| crystal | space group | case | theory | result |
|---|---|---|---|---|
| Cr2PdTe6 | P-31m, No. 162 | - | PBEsol+DMFT | maximum long-time d-shell magnetic moment in the paramagnetic phase 3.058 Bohr magnetons; largest instantaneous d-shell moment m_inst 3.330 Bohr magnetons |
| ScIrCo2 | P4/mmm, No. 123 | - | PBEsol+DMFT | maximum long-time d-shell magnetic moment in the paramagnetic phase 0.563 Bohr magnetons; largest instantaneous d-shell moment m_inst 1.539 Bohr magnetons; mass enhancement factor 1.707 |
| sulvanite (Cu3VS4) | - | - | PBEsol+DMFT | maximum long-time d-shell magnetic moment in the paramagnetic phase 0.000 Bohr magnetons; largest instantaneous d-shell moment m_inst 1.726 Bohr magnetons |
| Ta2Mn3Al | Cmmm, No. 65 | lattice fixed to that of V2Mn3Al | PBEsol+DMFT | maximum long-time d-shell magnetic moment in the paramagnetic phase 0.730 Bohr magnetons; largest instantaneous d-shell moment m_inst 1.985 Bohr magnetons; mass enhancement factor 1.690 |